Calculated properties

| formula | case | method | remark | result |
|---|---|---|---|---|
| gaseous Co(allyl)(CO) | name: (allyl)(carbonyl)cobalt | binary-encounter-Bethe (BEB) theory on Hartree-Fock orbitals with an ωB97M-V threshold | not checked against measurements; its ionization threshold is unsure; Hartree-Fock's electronic state may differ from DFT's | total electron-impact ionization cross section at 50 eV 11.3 Å²; total electron-impact ionization cross section at 70 eV 12.3 Å²; total electron-impact ionization cross section at 100 eV 12.3 Å²; total electron-impact ionization cross section at 200 eV 10.4 Å²; total electron-impact ionization cross section at 500 eV 6.52 Å²; total electron-impact ionization cross section at 1000 eV 4.08 Å² |
| reaction Ru(Me-amd)2(CO)* → Ru(Me-amd)2* + CO* on Ru(10-11) | Me-amd: N,N'-dimethylacetamidinate | RPBE//rev-vdW-DF2 | this method puts whole depositions too far uphill | reaction energy (each species adsorbed separately) -0.38 eV |